Computed values

a-InGaZnO₄ cooled at a rate of 3 × 10¹² K/s, O vacancy (charge +1; the missing O was bonded to 2 Ga and 1 Zn; nearest metals Ga at 1.8 Å, Zn at 2.0 Å, Ga at 2.6 Å, Ga at 3.0 Å and Zn at 3.5 Å) by HSE06 on r2SCAN geometries (remark: not checked against measurements; a learned potential made the glass; this form is never the stable one in HSE06) -> standard deviation of the whole ESR pattern from In, Ga and H hyperfine splittings 109.0 mT, standard deviation of the whole ESR pattern from In, Ga and H hyperfine splittings (without the nucleus that adds most) 5.5 mT, participation ratio of the spin (as a share of a cell of about 170 atoms) 0.026